Computed values

Crystal & Space group & Method & Spin contribution to the Eu magnetic moment [μB] & lab value \\
\hline
Li2EuGeS4 & I-42m & r2SCAN+rVV10 & 6.86 & - \\
Eu & Im-3m & optB86b-vdW & 7.03 & Eu (bcc, Im-3m): ordered moment = 5.9 μB (for Eu, neutron diffraction) \\
Eu3S4 & I-43d & r²SCAN & 6.47 & - \\
EuO & Fm-3m & GGA-PBEsol & 6.51 & ordered moment = 6.9 μB (rock salt, for Eu) \\
monazite EuPO4 & - & B3LYP & 5.92 & - \\
K2EuGeSe5 & P2_1/c & r2SCAN+rVV10 & 6.82 & - \\
EuIr2Si2 & I4/mmm & HSEsol & 6.83 & - \\
EuCdGeSe4 & Ama2 & rVV10 & 6.73 & - \\
EuB6 & Pm-3m & rVV10 & 6.65 & - \\
EuPd2Si2 & I4/mmm & HSEsol & 6.87 & - \\
EuCd2P2 & P-3m1 & HSE & 6.91 & - \\
LiEuPSe4 & Ama2 & revPBE+D3 & 6.74 & - \\